Formula & Space group & Functional & Formation energy [eV/atom] & observed \\
\hline
V$_{3}$Re$_{2}$Ru$_{2}$Al & No. 166 & DFT (r2SCAN) & -0.53 & - \\
Gd(OH)$_{3}$ & No. 36 & r²SCAN+rVV10 & -2.08 & - \\
Cs2Co2O5 & Cmc21 & r²SCAN+U & -1.21 & - \\
LuNi$_{2}$ Laves phase & - & DFT (r2SCAN) & -0.46 & - \\
CsSnVSe4 & P21 & DFT (PBE) & -0.77 & - \\
RbTcF$_{5}$ & No. 123 & r²SCAN+rVV10 & -2.69 & - \\
MgCuBe & No. 74 & DFT (PBE) & -0.09 & - \\
Cr$_{2}$SiO$_{5}$ & No. 15 & r²SCAN+U & -2.53 & - \\
ordered Rb$_{0.5}$Na$_{0.5}$FeO$_{2}$ & No. 7 & DFT (PBE) & -1.48 & - \\
CsNa$_{2}$BO$_{3}$ & No. 59 & DFT (PBE) & -1.82 & - \\
CuMnF$_{4}$ & No. 7 & r²SCAN+U & -2.40 & - \\
Mn$_{2}$OCl$_{2}$ & No. 119 & r²SCAN+U & -1.68 & - \\
NbHSe$_{2}$ & No. 194 & optB88-vdW & -0.78 & - \\
VSn$_{2}$ & No. 70 & DFT (PBE) & -0.05 & - \\
K2TcO4 & I4/mmm & hybrid DFT (HSE06) & -1.55 & - \\
Cs3BP2 & Immm & DFT (PBE) & -0.41 & - \\
Ac$_{2}$MgO$_{4}$ & No. 64 & hybrid DFT (HSE06) & -3.21 & - \\
Cs$_{2}$Zn$_{3}$Se$_{4}$ & No. 72 & hybrid DFT (HSE06) & -1.07 & - \\
Nb$_{2}$NiBe$_{3}$ & No. 194 & DFT (r2SCAN) & -0.27 & - \\
rhombohedral HgTiO$_{3}$ & No. 161 & DFT (r2SCAN) & -2.10 & - \\
HgNi$_{2}$Te$_{3}$ & No. 164 & r²SCAN+rVV10 & -0.21 & - \\
MgAs$_{2}$O$_{6}$ & No. 162 & DFT (r2SCAN) & -1.77 & - \\
Gd$_{2}$CuSb$_{2}$ & No. 194 & DFT (r2SCAN) & -1.02 & - \\
MoN & No. 187 & DFT (PBEsol) & -0.53 & MoN (phase not stated): formation enthalpy = -17 kcal/mol \\